Computed values

rhombohedral Fe2Pt (space group R32) was studied in vdW-DF, where its magnetic moment equals 1.96 μ_B/atom. orthorhombic Co2Fe5 (space group Fmmm) was studied in DFT-PBE, where its magnetic moment equals 2.27 μ_B/atom. monoclinic Co2InSn (space group P2_1) (at 4 GPa) was studied in DFT-PBE, where its magnetic moment equals 0.29 μ_B/atom. Within DFT-PBE, tetragonal Se5TaV (space group I4mm) is found to have a magnetic moment of 0.13 μ_B/atom. tetragonal B4CoIr10Mg4Ni (space group P4/m) (-3.6% biaxial strain in the (001) plane) was studied in DFT-PBE, where its magnetic moment equals 0.08 μ_B/atom. Within PBE+U, orthorhombic Ag5MnO4 (space group Pmn2_1) is found to have a magnetic moment of 0.40 μ_B/atom. Ca2LuVO6 (space group P21/c) was studied in DFT-r2SCAN, where its magnetic moment equals 0.00 μ_B/atom. Within DFT-r2SCAN, rock-salt CrN (space group Fm-3m) (remark: not the ground state) is found to have a magnetic moment of 1.46 μ_B/atom. Within DFT-PBEsol, CdFeO2 (space group P4/mmm) (at 1.5 GPa) is found to have a magnetic moment of 0.80 μ_B/atom. tetragonal FeMn2Ni (space group P4/mmm) was studied in DFT-PBEsol, where its magnetic moment equals 1.85 μ_B/atom. tetragonal Fe2Ni3Pt3 (space group P4mm) (-2% biaxial strain in the (001) plane) was studied in DFT-PBEsol, where its magnetic moment equals 1.14 μ_B/atom. rhombohedral CaO11Ta2V2 (space group R-3m) was studied in DFT-r2SCAN, where its magnetic moment equals 0.00 μ_B/atom. monoclinic MoO4Se (space group P2/m) was studied in MS2, where its magnetic moment equals 0.00 μ_B/atom. Within DFT-r2SCAN, Ni2FeClBr5 (space group P3m1) is found to have a magnetic moment of 0.89 μ_B/atom. rhombohedral AsNaNiO4 (space group R-3) was studied in PBE+U, where its magnetic moment equals 0.00 μ_B/atom. VCo2Ge (space group Fm-3m) (at 8 GPa) was studied in WC, where its magnetic moment equals 0.69 μ_B/atom.